Calculated properties

When Ca4GeAs (P4/mmm) is calculated with DFT (PBEsol), the electrical resistivity at 300 K is 33.0 micro-ohm cm.
When Nb2Rh (I4/mcm) is calculated with DFT (PBEsol), the electrical resistivity at 300 K is 52.7 micro-ohm cm.
When MgScRh (P-62m) is calculated with DFT (PBEsol), the electrical resistivity at 300 K is 54.2 micro-ohm cm.
When Ta2Cu (I4/mcm) is calculated with DFT (r2SCAN), the electrical resistivity at 300 K is 40.0 micro-ohm cm.